Calculated properties

HLE17 gives Sc3GaN4 (Pmmm) a calculated lowest direct band-gap energy E_dir of 0.926 eV. HSE06 gives Al₂MnV (Imm2, orthorhombic) a calculated band gap Eg of 0.5 eV. HSE06 predicts that ordered Mg₀.₂₅Cd₀.₇₅Te (P3m1, trigonal) has a cell volume per atom of 35 Å³ per atom. PET-OMat-S (machine-learned potential) gives ErCoCu (Imma) a cell volume per atom of 16 Å³ per atom. PBEsol+D3 gives CuK₄CsO₂Se (P4/mmm, tetragonal) (uniaxial strain ε = +1.5% along [001]) a calculated lowest direct band-gap energy E_dir of 1.200 eV. r2SCAN+rVV10+SOC gives CdAg₂SiSeTe₃ (Cm, monoclinic) a cell volume per atom of 29 Å³ per atom. LDA gives CuBa₂ (I4/mmm, tetragonal) (lattice fixed to that of Ba₂Ag) a calculated band gap Eg of 0.0 eV. vdW-DF-C09 gives ZnMg₅Se₂Te₄ (P3m1, trigonal) an enthalpy of formation of -0.9 eV atom⁻¹. r2SCAN predicts that SnGaKS₄ (I4̄, tetragonal) (biaxially strained by -0.75% in the (001) plane) (remark: without LO-TO splitting) has a maximum zone-center phonon frequency (no LO-TO splitting) of 370 1/cm. LAK predicts that Ru₂ScSrGe₂ (P4mm, tetragonal) has a N(E) within ~0.2 eV of EF of 0.507 states/eV per atom. r2SCAN predicts that CsAsTe₂ (R3m, rhombohedral) (remark: doubtful: two programs disagree under PBEsol) has a harmonic average of the effective mass of holes over crystal directions of 1.046 mₑ. r2SCAN predicts that ordered Cd₀.₅Mg₀.₅S (Pmn2₁, orthorhombic) (uniaxial strain ε = +2.4% along [001]) has a cell volume per atom of 24 Å³ per atom. r2SCAN gives LaZnIn2 (P4/mmm) a N(E) within ~0.2 eV of EF of 0.384 states/eV per atom, a mean Fermi speed of 7.382 10⁵ m/s, an unscreened plasma energy averaged over polarisation directions of 4.672 eV, a basal-plane Drude plasma energy ħω_p of 4.767 eV, a c-axis unscreened plasma energy of 4.475 eV and a ρ × λ (directional average) of 17.55 10⁻¹⁶ Ω m². WC predicts that ordered Mg₀.₅Zn₀.₅Se (P4̄m2, tetragonal) (biaxially strained by +1.5% in the (001) plane) has a calculated lowest direct band-gap energy E_dir of 1.713 eV. HSE06 predicts that BiInLi₂Te₄ (P2/m, monoclinic) has a cell volume per atom of 28 Å³ per atom. PBEsol predicts that Cd4S3Te (R3m) (remark: without LO-TO splitting) has a maximum zone-center phonon frequency (no LO-TO splitting) of 289 1/cm. r2SCAN predicts that FeAlSc₆O₂ (Fm3̄m, cubic) has a density ρ of 3.833 g cm⁻³, a mean nearest-neighbor separation of 2.365 Å, an a of 8.735 Å, an average distance d_avg from Al to the 12 nearest atoms of 3.088 Å and an average distance d_avg from Fe to the 12 nearest atoms of 3.088 Å. HSE06 gives CaAu2Al (P63/mmc) an incompressibility of 60 GPa. PBEsol gives Cs₂GeCl₅I (I4mm, tetragonal) (biaxially strained by +0.75% in the (110) plane) a minimum optical phonon frequency ω_min at the Γ point (imaginary modes negative) of 32.65 1/cm. r2SCAN+D3(BJ)-ATM predicts that AlInNb2O8 (P2) has a cell volume per atom of 11 Å³ per atom. PBEsol predicts that Y₂LaO₄I (P4/mmm, tetragonal) has an incompressibility of 64 GPa. optB88-vdW predicts that Mg₂PtSrSi (I4mm, tetragonal) has a cell volume per atom of 22 Å³ per atom. HSE06 gives ordered CsNi₂Se₁.₅S₀.₅ (Amm2, orthorhombic) (remark: doubtful: it relaxed to a cell whose proportions differ from the given one's by over 8%) a calculated band gap Eg of 0.3 eV. HSE06 gives CdSiN2 (I-42d) a calculated band gap Eg of 3.0 eV.